Computed values

[HSE06+BSE] palmierite-type V2Sr3O8: binding energy of the lowest direct exciton = 1.926 eV, energy of the lowest bright exciton = 3.612 eV, refractive index at 589 nm with excitons = 2.022